{"formula": "AgAlSe2", "sg": "R-3m", "xc": "DFT-r2SCAN", "bulk modulus K [GPa]": 62}
{"formula": "Ge2ON2", "sg": "Cmc21", "xc": "DFT-r2SCAN", "EFG V_zz (O) [×10²¹ V/m²]": 11.6, "η_Q(O)": 0.61, "abs(C_Q) for O [MHz]": 7.20, "highest NQR transition frequency for O [MHz]": 2.03}
{"formula": "intermetallic CaFe2Ga", "sg": "Pmma", "xc": "DFT-r2SCAN", "N(E_F) [per eV per atom]": 0.60}
{"formula": "Cs3CeAc2Te6", "sg": "C2/m", "xc": "r²SCAN+rVV10", "spacing between the uppermost valence band and the next one of like spin [eV]": 0.83, "energy distance to the opposite-spin VBM [eV]": 0.80}